1. B2 MnPd [Pm-3m], biaxially strained by -1.2% in the (001) plane: PBEsol+DMFT (remark: not the ground state) largest long-lived d-shell local moment in the paramagnetic state 3.989 Bohr magnetons, largest instantaneous d-shell magnetic moment 4.064 Bohr magnetons
2. PtRh [P4/mmm]: PBEsol+DMFT largest long-lived d-shell local moment in the paramagnetic state 0.205 Bohr magnetons, largest instantaneous d-shell magnetic moment 1.308 Bohr magnetons, quasiparticle mass renormalization 1.163
3. Ti2W [I4/mmm]: PBEsol+DMFT largest long-lived d-shell local moment in the paramagnetic state 0.205 Bohr magnetons, largest instantaneous d-shell magnetic moment 1.630 Bohr magnetons, quasiparticle mass renormalization 1.157
4. L12 Fe3Ga, under +4.5% shear between [001] and [110]: PBEsol+DMFT largest long-lived d-shell local moment in the paramagnetic state 1.775 Bohr magnetons, largest instantaneous d-shell magnetic moment 2.321 Bohr magnetons
5. RuRh [Pmmn], with the lattice vectors of RuPt: PBEsol+DMFT largest long-lived d-shell local moment in the paramagnetic state 0.146 Bohr magnetons, largest instantaneous d-shell magnetic moment 1.628 Bohr magnetons, quasiparticle mass renormalization 1.231
6. CrFe2ScN [P4/mmm]: PBEsol+DMFT largest long-lived d-shell local moment in the paramagnetic state 1.320 Bohr magnetons, largest instantaneous d-shell magnetic moment 2.308 Bohr magnetons
7. CsCoS2 [Immm]: PBEsol+DMFT largest long-lived d-shell local moment in the paramagnetic state 0.697 Bohr magnetons, largest instantaneous d-shell magnetic moment 1.671 Bohr magnetons, quasiparticle mass renormalization 1.679
8. Sc3Ni2Zn [P4/mmm], biaxially strained by +2.4% in the (100) plane: PBEsol+DMFT largest long-lived d-shell local moment in the paramagnetic state 0.069 Bohr magnetons, largest instantaneous d-shell magnetic moment 1.009 Bohr magnetons, quasiparticle mass renormalization 1.113
9. infinite-layer SrCuO2 [P4/mmm], -1.6% biaxial strain in the (001) plane: PBEsol+DMFT largest long-lived d-shell local moment in the paramagnetic state 0.168 Bohr magnetons, largest instantaneous d-shell magnetic moment 0.759 Bohr magnetons, quasiparticle mass renormalization 1.644
10. IrRu [Pm-3m]: PBEsol+DMFT largest long-lived d-shell local moment in the paramagnetic state 0.539 Bohr magnetons, largest instantaneous d-shell magnetic moment 1.675 Bohr magnetons, quasiparticle mass renormalization 1.333
11. HfVCS [P-6m2]: PBEsol+DMFT largest long-lived d-shell local moment in the paramagnetic state 0.347 Bohr magnetons, largest instantaneous d-shell magnetic moment 1.857 Bohr magnetons, quasiparticle mass renormalization 1.331
12. ZrTi2CuCd2 [I4/mmm]: PBEsol+DMFT largest long-lived d-shell local moment in the paramagnetic state 0.802 Bohr magnetons, largest instantaneous d-shell magnetic moment 1.867 Bohr magnetons, quasiparticle mass renormalization 1.525
13. Ti2WCu [Fm-3m]: PBEsol+DMFT largest long-lived d-shell local moment in the paramagnetic state 0.086 Bohr magnetons, largest instantaneous d-shell magnetic moment 1.609 Bohr magnetons, quasiparticle mass renormalization 1.097
14. Ba2CrNbSO5 [I4mm]: PBEsol+DMFT (remark: not the ground state) largest long-lived d-shell local moment in the paramagnetic state 2.958 Bohr magnetons, largest instantaneous d-shell magnetic moment 3.121 Bohr magnetons
15. Heusler MnFe2Si: PBEsol+DMFT largest long-lived d-shell local moment in the paramagnetic state 2.664 Bohr magnetons, largest instantaneous d-shell magnetic moment 3.008 Bohr magnetons
16. Re3FeB4 [Pm]: PBEsol+DMFT largest long-lived d-shell local moment in the paramagnetic state 1.252 Bohr magnetons, largest instantaneous d-shell magnetic moment 2.079 Bohr magnetons, quasiparticle mass renormalization 2.049
17. MnPSe [Pmn2_1]: PBEsol+DMFT largest long-lived d-shell local moment in the paramagnetic state 0.473 Bohr magnetons, largest instantaneous d-shell magnetic moment 1.883 Bohr magnetons
18. W2CoIr3 [R-3m], with the lattice vectors of Nb2CoIr3: PBEsol+DMFT largest long-lived d-shell local moment in the paramagnetic state 0.646 Bohr magnetons, largest instantaneous d-shell magnetic moment 1.573 Bohr magnetons, quasiparticle mass renormalization 1.306
19. Ti2Se3 [R-3c], biaxially strained by -0.5% in the (0001) plane: PBEsol+DMFT largest long-lived d-shell local moment in the paramagnetic state 0.293 Bohr magnetons, largest instantaneous d-shell magnetic moment 1.558 Bohr magnetons, quasiparticle mass renormalization 1.311
20. Rh5Co [P4/mmm]: PBEsol+DMFT largest long-lived d-shell local moment in the paramagnetic state 0.906 Bohr magnetons, largest instantaneous d-shell magnetic moment 1.726 Bohr magnetons, quasiparticle mass renormalization 1.626
21. Hf3NbAl2 [P-3m1]: PBEsol+DMFT largest long-lived d-shell local moment in the paramagnetic state 0.202 Bohr magnetons, largest instantaneous d-shell magnetic moment 1.697 Bohr magnetons, quasiparticle mass renormalization 1.057
22. Ta3Mo3Sb2 [R32], with the lattice vectors of V3Mo3Sb2: PBEsol+DMFT largest long-lived d-shell local moment in the paramagnetic state 0.088 Bohr magnetons, largest instantaneous d-shell magnetic moment 1.708 Bohr magnetons, quasiparticle mass renormalization 1.060
23. Co2Ni4In2BC [I4/mmm], on the lattice of Ir2Ni4In2BC: PBEsol+DMFT largest long-lived d-shell local moment in the paramagnetic state 0.593 Bohr magnetons, largest instantaneous d-shell magnetic moment 1.516 Bohr magnetons, quasiparticle mass renormalization 1.780
24. Ti2Ag [I4/mmm], -1% uniaxial strain along [100]: PBEsol+DMFT largest long-lived d-shell local moment in the paramagnetic state 0.101 Bohr magnetons, largest instantaneous d-shell magnetic moment 1.680 Bohr magnetons, quasiparticle mass renormalization 1.180
25. CoNi2Cu [P4/mmm]: PBEsol+DMFT largest long-lived d-shell local moment in the paramagnetic state 1.120 Bohr magnetons, largest instantaneous d-shell magnetic moment 1.697 Bohr magnetons, quasiparticle mass renormalization 2.506
26. IrNi [R-3m]: PBEsol+DMFT largest long-lived d-shell local moment in the paramagnetic state 0.176 Bohr magnetons, largest instantaneous d-shell magnetic moment 1.046 Bohr magnetons, quasiparticle mass renormalization 1.380
27. CaFe2Si2 [I4/mmm], uniaxial strain ε = -2% along [100]: PBEsol+DMFT largest long-lived d-shell local moment in the paramagnetic state 1.159 Bohr magnetons, largest instantaneous d-shell magnetic moment 2.014 Bohr magnetons, quasiparticle mass renormalization 2.577
28. L12 Pd3Sn [Pm-3m], biaxially strained by +1% in the (110) plane: PBEsol+DMFT largest long-lived d-shell local moment in the paramagnetic state 0.000 Bohr magnetons, largest instantaneous d-shell magnetic moment 0.674 Bohr magnetons, quasiparticle mass renormalization 1.027
29. Sc3Pd2Pt [P4/mmm]: PBEsol+DMFT largest long-lived d-shell local moment in the paramagnetic state 0.015 Bohr magnetons, largest instantaneous d-shell magnetic moment 0.738 Bohr magnetons, quasiparticle mass renormalization 1.005
30. C49 TiSi2 [Cmcm]: PBEsol+DMFT largest long-lived d-shell local moment in the paramagnetic state 0.087 Bohr magnetons, largest instantaneous d-shell magnetic moment 1.633 Bohr magnetons, quasiparticle mass renormalization 1.101
31. NiAl5 [C2/m]: PBEsol+DMFT largest long-lived d-shell local moment in the paramagnetic state 0.057 Bohr magnetons, largest instantaneous d-shell magnetic moment 0.999 Bohr magnetons, quasiparticle mass renormalization 1.082
32. MnAl [P4/mmm], at 15 GPa: PBEsol+DMFT largest long-lived d-shell local moment in the paramagnetic state 1.677 Bohr magnetons, largest instantaneous d-shell magnetic moment 2.389 Bohr magnetons, quasiparticle mass renormalization 3.601